Crystal  Space group  System  Functional  Remark  Result
Ir4Fe3InO14  R-3m, #166  -  HSE06  not the ground state; doubtful  largest atomic spin magnetic moment 4.178 μB
(010) Ni3AsS surface  Pmc21, #26  film thickness 12.9 Å  HSE06  -  work function Φ 4.9 eV
AlCuIrHf  F-43m, #216  vanadium replacing hafnium, 1 of 8 replaced  HSE06  -  DOS within ~0.4 eV of EF 0.468 states/eV per atom
hcp Hf  -  neutral nitrogen interstitial defect, pure-element reservoirs, 36-atom supercell  r2SCAN  -  formation energy E_f -4.5 eV
SnCaTeO6  P312, #149  -  MACE-MPA-0+D3(BJ) (machine-learned potential)  -  shear modulus (VRH average) 52.77 GPa; Hill Young's modulus EH 135.5 GPa; elastic constant C11 235.7 GPa; elastic constant C12 109.0 GPa; elastic constant C13 58.64 GPa; elastic constant C33 109.9 GPa
Na2SrSnI6  R3  neutral Na vacancy (site 1 of 2), 40-atom cell, from the pure elements  PBEsol  -  formation energy E_f 3.1 eV
Ni2PdPtSi2  P4mm, #99  neutral silicon on the platinum site, 24-atom simulation cell  PBEsol  -  DOS within ~0.4 eV of EF 0.322 states/eV per atom
(10-10) IrRu surface  P-3m1, #164  film thickness 9.4 Å  PBEsol  -  computed E_gap 0.0 eV